Computed values

## orthorhombic Zr₂InN₃ (Immm)
PW91 results
remark: doubtful: it includes the strain energy of another functional's geometry
mixing enthalpy with respect to Fm3̄m ZrN and Fm3̄m InN: 168.5 meV atom⁻¹